Simulation summary

r2SCAN+rVV10 run on SrPb2CdCl8 (space group P2/m) finished: conduction-band density-of-states effective mass = 2.3 m0, Nc at 300 K = 9e+19 cm⁻³, energy offset of the second conduction band from the first = 0.39 eV, valence-band hole effective mass = 1.2 m0, density of states effective mass of holes = 1.5 m0, Nv at 300 K = 4.8e+19 cm⁻³
r2SCAN+rVV10 run on Cs₄AuH₃ (space group Pmmm) finished: conduction-band density-of-states effective mass = 0.45 m0, Nc at 300 K = 7.5e+18 cm⁻³, energy offset of the second conduction band from the first = 0.45 eV, valence-band hole effective mass = 0.95 m0, density of states effective mass of holes = 1.1 m0, Nv at 300 K = 3e+19 cm⁻³
r²SCAN run on LaCuO₃ (space group Pbcm) finished: conduction-band density-of-states effective mass = 5.4 m0, Nc at 300 K = 3.1e+20 cm⁻³, energy offset of the second conduction band from the first = 0.00 eV, valence-band hole effective mass = 3.8 m0, density of states effective mass of holes = 4.8 m0, Nv at 300 K = 2.6e+20 cm⁻³
r2SCAN+U+rVV10 run on TiH₂Cl₃ (space group P6₃/mmc) finished: conduction-band density-of-states effective mass = 19 m0, Nc at 300 K = 2.2e+21 cm⁻³, energy of the next same-spin conduction band above the lowest conduction band = 0.00 eV, valence-band hole effective mass = 2.5 m0, density of states effective mass of holes = 5.9 m0, Nv at 300 K = 3.6e+20 cm⁻³
r2SCAN+rVV10 run on K2HfBr6 (space group P21/c) finished: conduction-band density-of-states effective mass = 3.5 m0, Nc at 300 K = 1.6e+20 cm⁻³, energy offset of the second conduction band from the first = 0.00 eV, valence-band hole effective mass = 5.1 m0, density of states effective mass of holes = 11 m0, Nv at 300 K = 9.5e+20 cm⁻³
r2SCAN+rVV10 run on Lu₂SiAt₂ (space group R3̄m) finished: conduction-band density-of-states effective mass = 1.6 m0, Nc at 300 K = 5e+19 cm⁻³, energy offset of the second conduction band from the first = 2.54 eV, valence-band hole effective mass = 0.60 m0, density of states effective mass of holes = 1.3 m0, Nv at 300 K = 3.8e+19 cm⁻³
r²SCAN run on K₄Zn₂GeSi (space group Amm2) finished: conduction-band density-of-states effective mass = 1.1 m0, Nc at 300 K = 2.8e+19 cm⁻³, energy offset of the second conduction band from the first = 0.46 eV, valence-band hole effective mass = 1.1 m0, density of states effective mass of holes = 1.2 m0, Nv at 300 K = 3.2e+19 cm⁻³
r2SCAN+rVV10 run on C₇H₁₂O₄ (space group C2) finished: conduction-band density-of-states effective mass = 8.6 m0, Nc at 300 K = 6.3e+20 cm⁻³, energy offset of the second conduction band from the first = 0.08 eV, valence-band hole effective mass = 6.4 m0, density of states effective mass of holes = 5.5 m0, Nv at 300 K = 3.2e+20 cm⁻³
r²SCAN run on Eu₂BN₂Br (space group R3̄m) finished: conduction-band density-of-states effective mass = 0.34 m0, Nc at 300 K = 5.1e+18 cm⁻³, energy of the next same-spin conduction band above the lowest conduction band = 1.59 eV, spin splitting between the conduction band edges = 0.17 eV, valence-band hole effective mass = 19 m0, density of states effective mass of holes = 21 m0
r²SCAN run on Zr2Ni2AlSb (space group I-42d) finished: conduction-band density-of-states effective mass = 1.4 m0, Nc at 300 K = 4.2e+19 cm⁻³, energy offset of the second conduction band from the first = 0.00 eV, valence-band hole effective mass = 1.7 m0, density of states effective mass of holes = 4.4 m0, Nv at 300 K = 2.3e+20 cm⁻³
r²SCAN run on NaGaP (space group C2/m) finished: conduction-band density-of-states effective mass = 0.40 m0, Nc at 300 K = 6.2e+18 cm⁻³, energy offset of the second conduction band from the first = 0.63 eV, valence-band hole effective mass = 0.65 m0, density of states effective mass of holes = 1.2 m0, Nv at 300 K = 3.5e+19 cm⁻³
r2SCAN+rVV10 run on Cs₃TlSe₃ (space group C2/m) finished: conduction-band density-of-states effective mass = 0.40 m0, Nc at 300 K = 6.3e+18 cm⁻³, energy offset of the second conduction band from the first = 0.36 eV, valence-band hole effective mass = 3.5 m0, density of states effective mass of holes = 7.6 m0, Nv at 300 K = 5.2e+20 cm⁻³
r2SCAN+U run on Cs₂NiAtO₆ (space group C2/m) finished: conduction-band density-of-states effective mass = 12 m0, Nc at 300 K = 1.1e+21 cm⁻³, energy of the next same-spin conduction band above the lowest conduction band = 0.20 eV, valence-band hole effective mass = 23 m0, density of states effective mass of holes = 19 m0, Nv at 300 K = 2.1e+21 cm⁻³
r2SCAN+rVV10 run on Cs₂NaCmCl₆ (space group Fm3̄m) finished: conduction-band density-of-states effective mass = 20 m0, Nc at 300 K = 2.3e+21 cm⁻³, energy of the next same-spin conduction band above the lowest conduction band = 0.15 eV, spin splitting between the conduction band edges = 1.04 eV, valence-band hole effective mass = 4.2 m0, density of states effective mass of holes = 6.6 m0
r2SCAN+U+rVV10 run on Cs₃VCl₆ (space group P2₁/c) finished: conduction-band density-of-states effective mass = 11 m0, Nc at 300 K = 8.9e+20 cm⁻³, energy of the next same-spin conduction band above the lowest conduction band = 0.00 eV, spin splitting between the conduction band edges = 1.18 eV, valence-band hole effective mass = 28 m0, density of states effective mass of holes = 12 m0
r²SCAN run on pyrochlore La₂Ce₂O₇ finished: conduction-band density-of-states effective mass = 37 m0, Nc at 300 K = 5.6e+21 cm⁻³, energy offset of the second conduction band from the first = 0.00 eV, valence-band hole effective mass = 4.4 m0, density of states effective mass of holes = 12 m0, Nv at 300 K = 1.1e+21 cm⁻³
r2SCAN+rVV10 run on SrAgBr₆ (space group P1̄) finished: conduction-band density-of-states effective mass = 12 m0, Nc at 300 K = 1e+21 cm⁻³, energy of the next same-spin conduction band above the lowest conduction band = 1.47 eV, valence-band hole effective mass = 3.1 m0, density of states effective mass of holes = 5.2 m0, Nv at 300 K = 2.9e+20 cm⁻³
r2SCAN+rVV10 run on C₁₇H₁₁N₃O₃ (space group P2₁) finished: conduction-band density-of-states effective mass = 9.4 m0, Nc at 300 K = 7.3e+20 cm⁻³, energy offset of the second conduction band from the first = 0.00 eV, valence-band hole effective mass = 31 m0, density of states effective mass of holes = 13 m0, Nv at 300 K = 1.2e+21 cm⁻³
r²SCAN run on GdCdTiSbO₇ (space group Imma) finished: conduction-band density-of-states effective mass = 1.9 m0, Nc at 300 K = 6.6e+19 cm⁻³, energy of the next same-spin conduction band above the lowest conduction band = 0.23 eV, valence-band hole effective mass = 3.3 m0, density of states effective mass of holes = 4.8 m0, Nv at 300 K = 2.6e+20 cm⁻³
r2SCAN+rVV10 run on BiPdCl₆ (space group C2/m) finished: conduction-band density-of-states effective mass = 0.97 m0, Nc at 300 K = 2.4e+19 cm⁻³, energy of the next same-spin conduction band above the lowest conduction band = 0.39 eV, valence-band hole effective mass = 1.0 m0, density of states effective mass of holes = 4.4 m0, Nv at 300 K = 2.3e+20 cm⁻³
r2SCAN+rVV10 run on MgScInBr₆ (space group P312) finished: conduction-band density-of-states effective mass = 6.8 m0, Nc at 300 K = 4.5e+20 cm⁻³, energy offset of the second conduction band from the first = 0.01 eV, valence-band hole effective mass = 0.74 m0, density of states effective mass of holes = 0.73 m0, Nv at 300 K = 1.6e+19 cm⁻³
r2SCAN+rVV10 run on Na₂DyTmSe₄ (space group P2/m) finished: conduction-band density-of-states effective mass = 1.1 m0, Nc at 300 K = 2.8e+19 cm⁻³, energy offset of the second conduction band from the first = 0.01 eV, valence-band hole effective mass = 0.71 m0, density of states effective mass of holes = 1.4 m0, Nv at 300 K = 4.3e+19 cm⁻³
r²SCAN run on KFePt₃O₈ (space group Cm) finished: conduction-band density-of-states effective mass = 14 m0, Nc at 300 K = 1.3e+21 cm⁻³, energy of the next same-spin conduction band above the lowest conduction band = 0.01 eV, valence-band hole effective mass = 5.9 m0, density of states effective mass of holes = 9.4 m0, Nv at 300 K = 7.2e+20 cm⁻³
r²SCAN run on GdDyZn₂As₂O₂ (space group P4mm) finished: conduction-band density-of-states effective mass = 0.59 m0, Nc at 300 K = 1.1e+19 cm⁻³, energy of the next same-spin conduction band above the lowest conduction band = 0.01 eV, valence-band hole effective mass = 0.40 m0, density of states effective mass of holes = 2.5 m0, Nv at 300 K = 1e+20 cm⁻³
r²SCAN run on Na₂CeP₂ (space group P3̄m1) finished: conduction-band density-of-states effective mass = 25 m0, Nc at 300 K = 3.1e+21 cm⁻³, energy offset of the second conduction band from the first = 0.03 eV, valence-band hole effective mass = 1.8 m0, density of states effective mass of holes = 8.5 m0, Nv at 300 K = 6.2e+20 cm⁻³
r²SCAN run on Gd₂Ge₂O₇ (space group P4₁2₁2) finished: conduction-band density-of-states effective mass = 0.49 m0, Nc at 300 K = 8.5e+18 cm⁻³, energy of the next same-spin conduction band above the lowest conduction band = 0.58 eV, valence-band hole effective mass = 8.2 m0, density of states effective mass of holes = 10 m0, Nv at 300 K = 8.5e+20 cm⁻³
r²SCAN run on LaTiNbO₆ (space group Pna2₁) finished: conduction-band density-of-states effective mass = 4.5 m0, Nc at 300 K = 2.4e+20 cm⁻³, energy offset of the second conduction band from the first = 0.00 eV, valence-band hole effective mass = 4.0 m0, density of states effective mass of holes = 7.8 m0, Nv at 300 K = 5.5e+20 cm⁻³
r2SCAN+rVV10 run on Fr2HgPdCl6 (space group I4/mmm) finished: conduction-band density-of-states effective mass = 2.2 m0, Nc at 300 K = 8.3e+19 cm⁻³, energy offset of the second conduction band from the first = 1.79 eV, valence-band hole effective mass = 1.1 m0, density of states effective mass of holes = 2.3 m0, Nv at 300 K = 8.6e+19 cm⁻³
r²SCAN run on K2Pt(CN)4Cl2 (space group P21/c) finished: conduction-band density-of-states effective mass = 2.8 m0, Nc at 300 K = 1.2e+20 cm⁻³, energy offset of the second conduction band from the first = 0.09 eV, valence-band hole effective mass = 3.8 m0, density of states effective mass of holes = 6.0 m0, Nv at 300 K = 3.7e+20 cm⁻³
r²SCAN run on InGaAl2O6 (space group C2/c) finished: conduction-band density-of-states effective mass = 0.35 m0, Nc at 300 K = 5.3e+18 cm⁻³, energy offset of the second conduction band from the first = 2.66 eV, valence-band hole effective mass = 2.3 m0, density of states effective mass of holes = 3.0 m0, Nv at 300 K = 1.3e+20 cm⁻³
r2SCAN+U run on NiAuF₅ (space group C2/c) finished: conduction-band density-of-states effective mass = 18 m0, Nc at 300 K = 1.9e+21 cm⁻³, energy of the next same-spin conduction band above the lowest conduction band = 0.01 eV, valence-band hole effective mass = 5.2 m0, density of states effective mass of holes = 12 m0, Nv at 300 K = 1e+21 cm⁻³
r²SCAN run on NaIn₂AlF₆ (space group Fm3̄m) finished: conduction-band density-of-states effective mass = 1.1 m0, Nc at 300 K = 3e+19 cm⁻³, energy offset of the second conduction band from the first = 1.10 eV, valence-band hole effective mass = 2.4 m0, density of states effective mass of holes = 6.2 m0, Nv at 300 K = 3.9e+20 cm⁻³